DFT results

Formula & System & Method & Remark & Initial-state O 1s binding-energy shift (relative to its element's mean in the defect-free film) [eV] & Initial-state O 1s binding-energy shift (relative to the same atom without the defect) [eV] \\
\hline
amorphous InGaZnO$_4$ cooled from the melt at 3 K/ps & O atom (bonded to 1 In, 1 Ga and 1 Zn; 3.85 Å from the defect) at interstitial H (charge -1; as H on metal; nearest metals Zn at 1.8 Å, Zn at 2.0 Å, Ga at 2.0 Å, Ga at 2.8 Å and Zn at 3.1 Å) & DFT (r2SCAN) & not checked against measurements; a learned potential made the glass; usually not the lowest form at this charge; without the cell's charged background, about 0.2 eV higher per unit of positive charge; with the core hole its sign may differ & -0.66 & -0.22 \\